- Ba2LuSbO6 (space group Fm-3m): GGA-PBEsol relative permittivity ε_r (electronic contribution, averaged over directions) 4.433, zero-frequency electronic refractive index (directional average) 2.105, Δn (n_e − n_o) 0.000, lowest ω_opt(Γ) (< 0 if imaginary) -32.77 cm-1
- HgNa2Se2 (space group I4/mmm), -1.6% biaxial strain parallel to (001): r²SCAN relative permittivity ε_r (electronic contribution, averaged over directions) 4.206, zero-frequency electronic refractive index (directional average) 2.051
- TaNaCs2TeSe3 (space group Cm): GGA-PBEsol relative permittivity ε_r (electronic contribution, averaged over directions) 4.722, zero-frequency electronic refractive index (directional average) 2.173
- W2MoN6 (space group C222): r²SCAN (remark: doubtful) relative permittivity ε_r (electronic contribution, averaged over directions) 10.28, zero-frequency electronic refractive index (directional average) 3.207
- Al5As3Se3 (space group Pmm2): GGA-PBEsol (remark: doubtful) relative permittivity ε_r (electronic contribution, averaged over directions) 7.730, zero-frequency electronic refractive index (directional average) 2.780
- TaIn2AsO8 (space group Cmmm), with the lattice vectors of Ga2TaAsO8: N12 relative permittivity ε_r (electronic contribution, averaged over directions) 4.471, zero-frequency electronic refractive index (directional average) 2.114
- BaNiO3 (barium nickelate) (space group P63mc), +3% [11-20] uniaxial strain: GGA-PBEsol (remark: doubtful) relative permittivity ε_r (electronic contribution, averaged over directions) 6.254, zero-frequency electronic refractive index (directional average) 2.501
- ordered Ta0.75Nb0.25NO (space group Cm): GGA-PBEsol relative permittivity ε_r (electronic contribution, averaged over directions) 7.917, zero-frequency electronic refractive index (directional average) 2.814
- Ag2AlGaS4 (space group I-4): PBEsol+D3(BJ) relative permittivity ε_r (electronic contribution, averaged over directions) 6.796, zero-frequency electronic refractive index (directional average) 2.607, Δn (n_e − n_o) -0.064
- Cu2LuLaO2Se2 (space group P4mm), -1.6% [100] uniaxial strain: GGA-PBEsol (remark: doubtful) relative permittivity ε_r (electronic contribution, averaged over directions) 8.585, zero-frequency electronic refractive index (directional average) 2.930
- ZnO (zinc(II) oxide) (space group P42/mnm): r2SCAN+D3(BJ)-ATM (remark: doubtful) relative permittivity ε_r (electronic contribution, averaged over directions) 4.194, zero-frequency electronic refractive index (directional average) 2.048; vs measured: ZnO (wurtzite, P63mc): electronic permittivity 3.75, refractive index 2.008 (one of two listed values)
- SnMgP2O8 (space group C2/m), (100)-plane biaxial strain: -1.5%, cell clamped out of plane: r2SCAN+D3(BJ) relative permittivity ε_r (electronic contribution, averaged over directions) 2.899, zero-frequency electronic refractive index (directional average) 1.703
- GaInCuLiTe4 (space group I-4): GGA-PBEsol (remark: doubtful) relative permittivity ε_r (electronic contribution, averaged over directions) 10.62, zero-frequency electronic refractive index (directional average) 3.259
- Ga2Se5 (space group I4/m): GGA-PBEsol relative permittivity ε_r (electronic contribution, averaged over directions) 11.42, zero-frequency electronic refractive index (directional average) 3.379
- Y2SH4 (space group R-3m): GGA-PBEsol (remark: doubtful) relative permittivity ε_r (electronic contribution, averaged over directions) 8.698, zero-frequency electronic refractive index (directional average) 2.949
- BeCdZn2Se4 (space group R3m): r2SCAN+D3(BJ)-ATM relative permittivity ε_r (electronic contribution, averaged over directions) 6.257, zero-frequency electronic refractive index (directional average) 2.501
- AgLaNa2I6 (space group P-3m1): GGA-PBEsol relative permittivity ε_r (electronic contribution, averaged over directions) 2.873, zero-frequency electronic refractive index (directional average) 1.695, Δn (n_e − n_o) 0.121
- KSbO2 (space group C2/c): r2SCAN+D3(BJ)-ATM relative permittivity ε_r (electronic contribution, averaged over directions) 3.541, zero-frequency electronic refractive index (directional average) 1.882
- Ag2AlYSr2Se6 (space group Cm): GGA-PBEsol (remark: doubtful) relative permittivity ε_r (electronic contribution, averaged over directions) 9.073, zero-frequency electronic refractive index (directional average) 3.012
- CsInS2 (space group C2/c): GGA-PBEsol relative permittivity ε_r (electronic contribution, averaged over directions) 3.969, zero-frequency electronic refractive index (directional average) 1.992
- HfMgGeO5 (space group Cmc21): r²SCAN relative permittivity ε_r (electronic contribution, averaged over directions) 3.593, zero-frequency electronic refractive index (directional average) 1.895
- In3Ga3AlP7 (space group R3m): GGA-PBEsol (remark: doubtful) relative permittivity ε_r (electronic contribution, averaged over directions) 10.66, κ_l,avg (300 K) 29.66 W/(m K), κ_ph(300 K) perpendicular to the c axis 33.85 W/(m K), κ_L,c(300 K) 21.28 W/(m K), orientation-averaged phonon thermal conductivity at room temperature for isotopically pure material 30.23 W/(m K), zero-frequency electronic refractive index (directional average) 3.264
- hexagonal barium chloride: r2SCAN+D3(BJ)-ATM relative permittivity ε_r (electronic contribution, averaged over directions) 3.107, zero-frequency electronic refractive index (directional average) 1.763, Δn (n_e − n_o) -0.022; vs measured: BaCl2 (α, Pnma): refractive index 1.736
- ZnCaBaAs2 (space group Cmc21): GGA-PBEsol (remark: doubtful) relative permittivity ε_r (electronic contribution, averaged over directions) 11.71, κ_l,avg (300 K) 2.242 W/(m K), orientation-averaged phonon thermal conductivity at room temperature for isotopically pure material 2.257 W/(m K), zero-frequency electronic refractive index (directional average) 3.422